First-principles data

When CdS (space group F4̄3m) (sheared along [112̄] on (111), cell otherwise free to relax) is calculated with DFT (r2SCAN), the d(Cd–S) of the most stretched bond at shear strain γ = 17.5% is 2.554 Å, the d(Cd–S) of the most stretched bond at shear strain γ = 21% is 2.558 Å, the d(Cd–S) of the most stretched bond at shear strain γ = 24.5% is 2.562 Å, the d(Cd–S) of the most stretched bond at shear strain γ = 28% is 2.566 Å, the d(Cd–S) of the most stretched bond at shear strain γ = 31.5% is 2.571 Å and the d(Cd–S) of the most stretched bond at shear strain γ = 35% is 2.577 Å.